First-principles data

- m-hafnium oxide, interstitial Cu atom neighboring a La dopant on a Hf site (Cuᵢ–La_Hf), charge 0, atom: Cu with 5 O at 1.96 to 2.49 Å and 3 Hf at 2.50 to 2.79 Å, part of the defect: PBEsol ΔSCF on r2SCAN geometries (remark: such values missed their lab check, which had only other elements) Cu 2p core-level binding energy shift relative to substitutional Cu on the Hf site in charge state -3 2.72 eV
- zinc-blende GaAs in F-43m, Cu on Ga's site next to Si on Ga's site, charge -1, atom: Cu with 4 As at 2.35 to 2.37 Å, part of the defect: HSE06 ΔSCF on r2SCAN geometries (remark: such values missed their lab check, which had only other elements; one k-point can split like atoms by about 0.3 eV) Cu 2p core-level binding energy shift relative to substitutional Cu on the Ga site in charge state -2 0.30 eV
- α-alumina in R-3c, No. 167, interstitial Cu atom neighboring a N dopant on an O site (Cuᵢ–N_O), charge 0, atom: Cu with 1 N at 1.92 Å, 5 O at 2.04 to 2.18 Å and 2 Al at 2.16 to 2.20 Å, part of the defect: PBEsol ΔSCF on r2SCAN geometries (remark: such values missed their lab check, which had only other elements) Cu 2p core-level binding energy shift relative to substitutional Cu on the Al site in charge state -2 2.13 eV